Computed values

Q: What does DFT (PBE) give for the niobium zirconium oxide NbZrO$_4$ [P$\bar{4}$m2, #115]?
A: The V/N is 11 Å3/atom.

Task: estimate the DFT (PBE) result for Pt2Cd3Sn [R3m].
Answer: V/N 22 Å3/atom

Task: estimate the rigid-ion Morse (force field) result for ZrSi3O8 [P-4m2] (+1.5% biaxial strain in the (001) plane).
Answer: V/N 21 Å3/atom

Q: What does DFT (PBE) give for the rubidium copper indium nitride RbCuInN$_2$ [P$\bar{4}$m2, #115]?
A: The V/N is 20 Å3/atom.